Calculated properties

At the r2SCAN+rVV10 level, Li4SmY3Te8 (space group R-3m, No. 166) shows a m* of holes parallel to the (001) plane of 1.2 m0 and a hole effective mass along the c axis of 0.28 m0. At the r2SCAN+U+rVV10 level, alpha-vanadium(IV) oxide sulfate shows a m* of holes parallel to the (001) plane of 6.4 m0 and a hole effective mass along the c axis of 16 m0. At the r2SCAN+U level, Ba2Ni(PO4)2 (space group P21/c, No. 14) shows a m_h at 15° to [001] of 24 m0 and a hole mass along the b-axis of 37 m0. At the r2SCAN+rVV10 level, C12H24CdN10O10 (space group P-1, No. 2) shows a m_h* (11° from b) of 10 m0 and an effective hole mass along a direction tilted 11° from the normal to the b–c plane of 13 m0. At the r2SCAN+rVV10 level, Na2SrZnSb2 (space group Pmc21, No. 26) shows a hole effective mass along [100] of 0.17 m0, a hole effective mass along the c axis of 0.82 m0 and a hole mass along the b-axis of 6.4 m0. At the r2SCAN+rVV10 level, C22H32MnN12O10 (space group P-1, No. 2) shows a hole effective mass along [100] of 18 m0. At the r2SCAN meta-GGA level, SrLaZnRuO6 (space group Pc) shows a hole mass along the b-axis of 8.8 m0, a hole effective mass m_h* at 12° from [100] of 13 m0 and an effective hole mass along a direction tilted 12° from the normal to the a–b plane of 18 m0. According to r2SCAN+rVV10, KSb4F13 (space group I4/m, No. 87) has a m* of holes parallel to the (001) plane of 9.5 m0 and a hole effective mass along the c axis of 4.4 m0. At the r2SCAN+rVV10 level, K2Sc2UTe6 (space group C2/m, No. 12) shows a hole effective mass along [100] of 0.38 m0, a hole mass along the b-axis of 0.83 m0 and an effective hole mass along the ab-plane normal of 13 m0. According to r2SCAN+rVV10, Cs4AtCl3 (space group Cmmm, No. 65) has a hole effective mass along the c axis of 0.96 m0 and a hole effective mass along [100] of 17 m0. According to r2SCAN+rVV10, Cu2MgSnTe4 (space group Pmn21, No. 31) has a hole effective mass along [100] of 0.50 m0, a hole mass along the b-axis of 0.95 m0 and a hole effective mass along the c axis of 1.2 m0. According to r2SCAN+U, CsAlVF6 (space group Imma, No. 74) has a hole mass along the b-axis of 2.5 m0. At the r2SCAN meta-GGA level, Ca4Ce3PuN8 (space group R-3m, No. 166) shows a m* of holes parallel to the (001) plane of 1.2 m0 and a hole effective mass along the c axis of 4.4 m0. At the r2SCAN meta-GGA level, cesium yttrium pyrophosphate (space group P21/c, No. 14) shows a hole mass along the b-axis of 9.0 m0, an effective hole mass along a direction tilted 9° from the normal to the a–b plane of 10 m0 and a hole effective mass m_h* at 9° from [100] of 41 m0. According to r2SCAN+U, Li4CoPdO6 (space group C2, No. 5) has a hole mass along the b-axis of 2.7 m0, a hole effective mass along [100] of 3.3 m0 and an effective hole mass along the ab-plane normal of 3.8 m0. At the r2SCAN+U+rVV10 level, Ba2CoBr6 (space group P21/c, No. 14) shows a hole effective mass m_h* at 17° from [100] of 13 m0, an effective hole mass along a direction tilted 17° from the normal to the a–b plane of 17 m0 and a hole mass along the b-axis of 35 m0. According to r2SCAN meta-GGA, KLiWO4 (space group Cc) has a m_h at 3° to [001] of 4.0 m0, a hole mass along the b-axis of 19 m0 and an effective hole mass along a direction tilted 3° from the normal to the b–c plane of 27 m0. At the r2SCAN meta-GGA level, SrGa2P2 (space group P2/m, No. 10) shows a hole effective mass m_h* at 12° from [100] of 0.22 m0, a hole mass along the b-axis of 0.67 m0 and an effective hole mass along a direction tilted 12° from the normal to the a–b plane of 1.2 m0. According to r2SCAN meta-GGA, Ca5Si2N6 (space group C2/c, No. 15) has a hole effective mass m_h* at 8° from [100] of 0.62 m0, an effective hole mass along a direction tilted 8° from the normal to the a–b plane of 1.6 m0 and a hole mass along the b-axis of 6.0 m0. At the r2SCAN meta-GGA level, DyErCu2O2Se2 (space group P4mm, No. 99) shows a m* of holes parallel to the (001) plane of 0.60 m0 and a hole effective mass along the c axis of 2.9 m0. At the r2SCAN meta-GGA level, barium hydroxybromide (space group P63mc, No. 186) shows a m* of holes parallel to the (001) plane of 6.1 m0 and a hole effective mass along the c axis of 5.2 m0. According to r2SCAN+U, Mg2Ni(SeO3)2Cl2 (space group C2/m, No. 12) has a hole effective mass along [100] of 4.7 m0 and a hole mass along the b-axis of 13 m0. According to r2SCAN meta-GGA, AgPuF5 (space group C2/c, No. 15) has a hole eff. mass (15° from [10−1]) of 6.6 m0, a hole mass along the b-axis of 12 m0 and an effective hole mass m_h parallel to [101] of 18 m0. According to r2SCAN meta-GGA, Tl2ReF6 (space group P-3m1, No. 164) has a m* of holes parallel to the (001) plane of 19 m0.